DFT results

With r²SCAN on HSE06 geometries, we obtain for Li on Zn's site next to N on O's site in InGaZnO4 (P2/m) (Ga and Zn ordered in rows, charge +1, spin 1/2, on the O site with 2 Ga and 2 Zn at a mean 2.03 Å, about C1 symmetry, nucleus: Ga with 4 O at 1.87 to 2.06 Å and 1 N at 2.10 Å, 2.1 Å from the atom with the most spin) (remark: this charge is never the stable one) a quadrupole coupling eQVzz/h of ⁶⁹Ga of 18.5 MHz and a net spin on the atom (in its Voronoi cell) of 0.010 electrons.
With r²SCAN on HSE06 geometries, we obtain for a pair made of a Mg-for-Ga substitution and a H interstitial in β-Ga2O3 (C2/m) (charge +1, spin 1/2, on the Ga site with 6 O at a mean 2.00 Å, about C1 symmetry, nucleus: Ga with 6 O at 1.93 to 2.11 Å, 2.11 Å from the atom with the most spin) a quadrupole coupling eQVzz/h of ⁶⁹Ga of 18.5 MHz and a net spin on the atom (in its Voronoi cell) of -0.006 electrons.
Calculations on a N antisite on the Ga site in GaN (charge +3, spin 1/2, about Cs symmetry, nucleus: Ga with 4 N at 1.93 to 1.95 Å, 1.95 Å from the atom with the most spin) with DD-PBE0 on HSE06 geometries yield a quadrupole coupling eQVzz/h of ⁶⁹Ga of 13.1 MHz and a net spin on the atom (in its Voronoi cell) of -0.001 electrons.